DFT results

- rhombohedral ZnPdF6(0001)/cubic Si(111): r2SCAN+rVV10 work of separation 4.28 J m⁻², shortest interfacial contact distance 1.60 angstrom, interface dipole Δ 3.60 eV
- InxGa1−xAs (x = 0.375)/In0.875Al0.0625Ga0.0625P heterojunction (substrate: In0.375Al0.625As(001)): HSE06 + spin-orbit coupling conduction-band offset (In0.875Al0.0625Ga0.0625P minus In0.375Ga0.625As) 0.349 eV, valence-band offset (In0.375Ga0.625As minus In0.875Al0.0625Ga0.0625P) 0.479 eV, computed band gap of In0.375Ga0.625As 0.726 eV, computed band gap of In0.875Al0.0625Ga0.0625P 1.55 eV
- R-3c Al2O3(01-12) on Pbcn MgNb2O6(010): r2SCAN+rVV10 with HSE06 band edges valence-band offset (Al2O3 minus MgNb2O6) 0.682 eV, conduction-band offset (Al2O3 minus MgNb2O6) 3.70 eV
- cubic LaSn3(100)/cubic CaO(100): r2SCAN+rVV10 shortest interfacial contact distance 2.58 angstrom, interface dipole Δ 1.58 eV
- hexagonal BeO(10-10)/cubic Ge(111), fit 2: r2SCAN+rVV10 work of separation 0.542 J m⁻², shortest interfacial contact distance 2.18 angstrom, interface dipole Δ -0.859 eV
- TiAl(101) on CaTiO3(100) (orthorhombic perovskite structure): r2SCAN+rVV10 (remark: this method failed a lab check: a work of adhesion's change between two substrates) work of separation 1.89 J m⁻², effective work of adhesion min(W_sep, 2γ_metal) 1.89 J m⁻², wetting angle 94.5 degrees
- hexagonal Ti(0001)/cubic CsBr(110): r2SCAN+rVV10 (remark: this method failed a lab check: work of separation) work of separation 0.648 J m⁻²
- I41/amd TaBO4(110) on Pm-3m SrTiO3(100): r2SCAN+rVV10 work of separation 1.31 J m⁻², shortest interfacial contact distance 1.93 angstrom, interface dipole Δ 1.39 eV
- amorphous Mg0.7Al0.3O1.15 on GaN: dielectric-dependent PBE0 (remark: a learned potential made the glass) computed insulator band gap 6.15 eV
- trigonal Ta4CO (#164): DFT (r2SCAN) volume 13.7 Å³ per atom
- rhombohedral Sn3In3Cd2O12 (#146): DFT (r2SCAN) shear modulus of elasticity 57 GPa, elastic modulus (E) 153 GPa
- cubic SrF2(110) on tetragonal AgGaS2(101): r2SCAN+rVV10 with HSE06 band edges valence-band offset (SrF2 minus AgGaS2) -3.44 eV, conduction-band offset (SrF2 minus AgGaS2) 3.36 eV